DFT results

| Crystal | System | Theory | Remark | Result |
|---|---|---|---|---|
| C interstitial segregant at the (112)[1-10] symmetrical tilt grain boundary in C11b-type WSi2 | one solute atom per 0.82 nm² | GGA-PBEsol | not checked against measurements | ΔW_sep per solute atom (Rice-Wang), solute at the most stable site of either fracture surface, negative for embrittlement -1.33 eV |
| Co substituting for Mo at the (211) twin boundary in C11b MoSi2 | one solute atom per 0.85 nm² | GGA-PBEsol | not checked against measurements | ΔW_sep per solute atom (Rice-Wang), solute at the most stable site of either fracture surface, negative for embrittlement -1.48 eV |
| substitutional Cl on a Sc site at the metastable Al3Sc(111)/N-terminated wurtzite AlN(000-1) coincidence interface | one solute atom per 1.16 nm², matched at 4:13 surface cells, rotated by 13.9°, AlN strained by 3.2% and 3.2% | RPBE | the same calculation in r2SCAN missed its lab check; an idealized interface, with no sites tried inside the AlN; the clean interface may be only metastable; the conductor would break within itself first; the fracture surfaces are metastable | Rice-Wang ΔW_sep per solute, solute retained on the cleaved Al3Sc surface (< 0 embrittling) -1.83 eV |
| Sb substituting for Si at the coincidence interface of Si-terminated CoSi2(111) with two sheets of graphene | one solute atom per 1.10 nm², matched at 3:7 surface cells, rotated by 10.9°, graphene strained by 0.1% and 0.1% | RPBE+D4 | the same calculation in r2SCAN missed its lab check; an idealized interface, with no sites tried inside the graphene | Rice-Wang strengthening energy per solute atom (negative if embrittling) with the solute on the graphene fracture surface 5.01 eV |
| Ga-doped Σ5 (001) twist grain boundary in fcc Cu | one solute atom per 0.64 nm² | RPBE | only its sign in r2SCAN was checked against measurements | ΔW_sep per solute atom (Rice-Wang), solute at the most stable site of either fracture surface, negative for embrittlement -0.21 eV |
| W substituting for Co at the coincidence interface of Si-terminated CoSi2(111) with N-terminated WC-type TaN(0001) | one solute atom per 0.86 nm², matched at 7:12 surface cells, rotated by 10.9°, TaN strained by -2.2% and -2.2% | r²SCAN | this method missed its lab check; an idealized interface, with no sites tried inside the TaN; a lower structure may exist; the clean interface may be only metastable; the conductor would break within itself first; the fracture surfaces are metastable | Rice-Wang ΔW_sep per solute, solute retained on the cleaved TaN surface (< 0 embrittling) 0.37 eV; change in work of separation per unit area, solute on the TaN fracture surface 0.07 J/m² |
| Ti at the coincidence interface of Rh(111) with N-terminated WC-type TaN(0001) | one solute atom per 1.00 nm², matched at 16:13 surface cells, rotated by 13.9°, TaN strained by 1.5% and 1.5% | GGA-PBEsol | the same calculation in r2SCAN missed its lab check; an idealized interface, with no sites tried inside the TaN; the fracture surfaces are metastable | Rice-Wang change in cleavage work per impurity atom (negative when embrittling), impurity left on the Rh side of the cleaved interface 1.02 eV |
| Ti-for-Mo substitution at the coincidence interface of Si-terminated 3C-SiC(111) on tetragonal MoSi2(110) | one solute atom per 0.71 nm², matched at 4:9 surface cells, rotated by 0.1°, SiC strained by -2% and -2.3% | r²SCAN | this method missed its lab check; an idealized interface, with no sites tried inside the SiC; includes a transfer of charge that parted faces wouldn't have | Rice-Wang ΔW_sep per solute, solute retained on the cleaved SiC surface (< 0 embrittling) 1.92 eV; change in work of separation per unit area, solute on the SiC fracture surface 0.43 J/m² |